With DFT (PBEsol), we obtain for Ga3P2Sb (Cm) a formation energy from the elements of -0.25 eV atom⁻¹.